Simulation summary

[r²SCAN] RuMgO4 (No. 88): net spin moment = 0.32 μB per atom
[r²SCAN] Zr2PdSi2 (Immm), +2% uniaxial strain along [010]: mean density of states in a window of roughly ±0.2 eV centred on EF = 0.563 states/eV per atom, energy relative to the unstrained structure = 4.318 meV per atom, applied uniaxial stress (σ > 0 for tension) = 4.052 GPa
[SevenNet-l3i5 (machine-learned potential)] Ni7Ta (No. 187): atomic volume = 11.5 A^3/atom
[optB88-vdW] Cu2CdSnS3Se (Cc): mean density of states in a window of roughly ±0.4 eV centred on EF = 0.341 states/eV per atom
[GGA-PBEsol] NiIrMnV (No. 47) (remark: doubtful): E_f = -0.33 eV/atom
[GGA-PBEsol] MnNb4 (No. 87): lowest Γ-point phonon frequency excluding acoustic modes (imaginary reported as negative) = 156.2 cm^-1
[LDA] Hf3TiSe8 (R-3m): atomic volume = 23.2 A^3/atom
[rev-vdW-DF2] Ga2Mg2S2Se3 (No. 164) (remark: without LO-TO splitting): maximum zone-center phonon frequency (no LO-TO splitting) = 428 cm^-1
[r²SCAN] SnHgLi2S2Te2 (No. 1): orientationally averaged effective hole mass (harmonic average) = 0.871 m₀, ΔE relative to the Fmm2 configuration = 38.44 meV per atom
[GGA-PBEsol] Cu2ZnSnS4 (Pmc21): ΔE relative to the Pmn21 configuration = 35.55 meV per atom
[r²SCAN] MnTlCsCl4Br2 (No. 119): atomic volume = 29.3 A^3/atom
[r²SCAN+rVV10] hexagonal strontium nickelate, external pressure of 3 GPa: electron effective mass m* = 1.28 m₀
[SOGGA11] NiCr5Te8 (No. 10): mean density of states in a window of roughly ±0.4 eV centred on EF = 0.534 states/eV per atom, spin polarization around the Fermi energy = 36.86 %, maximum spin magnetic moment on a single atom = 2.886 Bohr magnetons
[r²SCAN] karrooite (MgTi2O5) (Cmcm), +1.6% biaxial strain in the (010) plane, other dimensions held: energy relative to the unstrained structure = 6.725 meV per atom, ⟨σ∥⟩ (tension positive) = 6.182 GPa
[SevenNet-l3i5 (machine-learned potential)] YTeF (P4/nmm): E_f = -2.54 eV/atom
[vdW-DF2] Al4Pt2Mo (No. 166), lattice parameters set to CrPt2Al4 values: mean density of states in a window of roughly ±0.4 eV centred on EF = 0.634 states/eV per atom
[GGA-PBEsol] PdBa2Te (No. 166): lowest Γ-point phonon frequency excluding acoustic modes (imaginary reported as negative) = 60.79 cm^-1
[LDA] SnGe4Te5 (Cm), +2% uniaxial strain along [100]: calculated band-gap energy = 0.37 eV
[PET-OMat-S (machine-learned potential)] ZnCdTe2 (P-4m2), +1.5% uniaxial strain along [110]: atomic volume = 33.0 A^3/atom
[PET-OMat-S (machine-learned potential)] AlRu6Ti (No. 25): compression modulus = 220 GPa
[HSE06] Al2GaSb3 (No. 186): atomic volume = 29.2 A^3/atom
[GGA-PBEsol] Tl4Rh3 (No. 166): optical reflectance for 589 nm light = 50.64 %, 589 nm refractive index = 2.896, imaginary refractive index (589 nm) = 2.879, 193 nm refractive index = 1.191, imaginary refractive index (193 nm) = 1.974
[HISS] Ni2Mn (P-3m1) (remark: not the ground state): net spin moment = 1.73 μB per atom
[EAM (force field)] Cu2Ni8Fe (No. 12): lowest Γ-point phonon frequency excluding acoustic modes (imaginary reported as negative) = 130.6 cm^-1